DFT results

crystal  space group  system  experimental value  method  remark  result
L10 PdPt  P4/mmm  (101) surface, 11.2 Å film  -  DFT (PBEsol)  -  density of states N(E) averaged over approximately E_F ± 0.2 eV 1.929 states/eV per atom
KBiPb  Imma  -  -  r2SCAN meta-GGA  -  average volume per atom 36 Å3/atom
AgCuAl2  R3m  (11-20) facet, 5.8 Å film  -  SevenNet-0 (machine-learned potential)  -  γ_surf 1.0 J/m²
TaMo  Cmmm  -  -  DFT-LDA  -  density of states N(E) averaged over approximately E_F ± 0.2 eV 0.705 states/eV per atom; average electron speed at the Fermi level 6.655 10⁵ m/s
Si3As4  P-43m  -  -  DFT (PBE)  -  G_Hill 38.80 GPa; Young's modulus E in the Hill approximation 95.06 GPa; c11 95.80 GPa; c12 38.50 GPa; c44 47.55 GPa; VRH Poisson's ratio 0.225
HInO2  Pmn2_1  (100) facet, 11.7 Å film  -  DFT (PBE)  -  ionization energy 6.3 eV
VMoS2Se2  P3m1  neutral V vacancy, 24-atom cell  -  PBE+D3(BJ)  -  mean outward relaxation of the nearest neighbours around the defect 0.053 Å; largest displacement magnitude among host-lattice atoms 0.402 Å
α-quartz SiO2  P3221  (0001) surface, 9.1 Å film  SiO2 (amorphous): electron affinity 0.9 eV (300 K, approximate)  DFT (PBE)  -  CBM depth below vacuum 4.6 eV
Sn2GeSi  C2/m  (001) surface, 15.0 Å film, hydrogen-capped  -  DFT (PBE)  -  surface energy γ relative to the bulk crystal and gas-phase H2 0.699 J/m²
ordered Cd0.2Zn0.8S0.2Te0.8  Imm2  (100) facet, 8.7 Å film  -  DFT (PBE)  -  ionization energy 5.4 eV
ordered Ga0.75Al0.25As  P3m1  neutral As vacancy defect (Vac_As) (site 4 of 4), 32-atom cell  -  rev-vdW-DF2  doubtful  total magnetization of the cell 0.001 μ_B; maximum local spin moment 0.000 μ_B
Ga2TeSe  P-3m1  neutral Te vacancy, 32-atom cell, from the pure elements  -  PBE+D3  doubtful: it includes the strain energy of another functional's geometry  defect formation energy 2.1 eV
beta-indium monoselenide  P6_3/mmc  nanosheet, 2 layers  -  PBE+D3  -  ionization energy 5.7 eV
Pb4TeSSe2  P4mm  (110) surface, 9.2 Å film  -  HSE06 hybrid DFT  -  CBM depth below vacuum 3.6 eV
diamond cubic Si  Fd-3m  (110) surface, 3.8 Å film, hydrogen-capped  -  DFT (PBEsol)  -  surface energy γ relative to the bulk crystal and gas-phase H2 0.171 J/m²
Ta3N5  Cmcm  (001) surface, 15.5 Å film  -  PET-OMat-S (machine-learned potential)  -  γ_surf 1.6 J/m²